When AuIn4AlSe8 [P-42m] is calculated with GGA-PBEsol (remark: without LO-TO splitting), the top zone-centre optical mode is 354 cm^-1.